Compound; Space group; System; Functional; Remark; Sn 3d core-level shift with respect to Sn_In in the +1 charge state [eV]
cubic indium(III) oxide; -; Mg on the In site adjacent to Sn on the In site, charge 0, on the In site with 6 O at 2.13 to 2.23 Å and the In site with 6 O at 2.18 Å, atom: Sn with 6 O at 2.06 to 2.11 Å, part of the defect; HSE06 ΔSCF on r²SCAN geometries; such values missed their lab check, which had only other elements; -0.46
cubic indium(III) phosphide; F-43m, cubic; Cd on the In site adjacent to Sn on the In site, charge 0, atom: Sn with 4 P at 2.50 to 2.53 Å, part of the defect; HSE06 ΔSCF on r²SCAN geometries; "such values missed their lab check, which had only other elements; one k-point can split like atoms by about 0.3 eV"; -0.30